Calculated properties

1. bare amorphous HfO2 substrate, tetrakis(dimethylamido)hafnium adsorbed on a full inhibitor layer of (dimethylamino)trimethylsilane (bound by SiMe3(NMe2) → SiC3H9* + C2H6N*; 0.8 per nm²), 1.19 nm² of surface per supercell: HSE06-D3(BJ)//r2SCAN+rVV10 (remark: not checked against measurements; one patch of a glass that a learned potential made) molecular adsorption energy (negative if bound) -2.11 eV
2. bare TiN(100) slab, tris(cyclopentadienyl)lanthanum adsorbed on a full inhibitor layer of butanethiol (bound by BuSH → C4H9S* + ½ H2; 5.6 per nm²), 1.78 nm² of surface per supercell: optB88-vdW//r2SCAN+rVV10 (remark: not checked against measurements; the reference layer relaxed to a lower form) molecular adsorption energy (negative if bound) -0.90 eV
3. α-cristobalite SiO2(101) slab with 4.9 Si-H terminations per nm² of surface, methoxo(methyl)bis(methylcyclopentadienyl)hafnium adsorbed, 1.63 nm² of surface per supercell: optB88-vdW//r2SCAN+rVV10 (remark: not checked against measurements) molecular adsorption energy (negative if bound) -0.84 eV
4. pristine Ru(0001), tetrakis(dimethylamido)hafnium adsorbed on a full inhibitor layer of chlorotrimethylsilane (bound by SiMe3Cl → SiC3H8Cl* + ½ H2; 2.5 per nm²), less one molecule per cell,, 1.57 nm² of surface per supercell: r2SCAN+rVV10 (remark: not checked against measurements; the inhibitors move aside, over an unknown barrier) molecular adsorption energy (negative if bound) -2.63 eV
5. pristine W(110), HfI4 adsorbed on a full inhibitor layer of aniline (bound by aniline → C6H6N* + ½ H2; 2.7 per nm²), less one molecule per cell,, 1.48 nm² of surface per supercell: r2SCAN+rVV10 (remark: not checked against measurements) molecular adsorption energy (negative if bound) -2.75 eV
6. pristine Cu(111), bis(ethylcyclopentadienyl)ruthenium adsorbed on a full inhibitor layer of thiophene (bound by thiophene → C4H3S* + ½ H2; 4.7 per nm²), less one molecule per cell,, 1.48 nm² of surface per supercell: rev-vdW-DF2//r2SCAN+rVV10 (remark: not checked against measurements) molecular adsorption energy (negative if bound) -0.82 eV
7. a-Al2O3 with 7.2 F/nm², methoxo(methyl)bis(methylcyclopentadienyl)hafnium adsorbed, 2.22 nm² of surface per supercell: ωB97M-V//r2SCAN+rVV10 (remark: not checked against measurements; one patch of a glass that a learned potential made; the slab has a lower form) molecular adsorption energy (negative if bound) -2.38 eV
8. (2×1)-O/Mo(110) with 1/2 ML of O at 3-fold sites, tetrakis(dimethylamido)hafnium adsorbed on a full inhibitor layer of butanethiol (bound by BuSH → C4H9S* + ½ H2; 5.0 per nm²), 1.82 nm² of surface per supercell: optB88-vdW//r2SCAN+rVV10 (remark: not checked against measurements) molecular adsorption energy (negative if bound) -0.94 eV